First-principles data

Calculations on a Ti dopant on a Zr site in zirconium tantalum tungsten carbide (Zr2Ta2WC5) (C2/m, No. 12) (1 in 6) with DFT (r2SCAN) yield a substitution energy of 0.20 eV.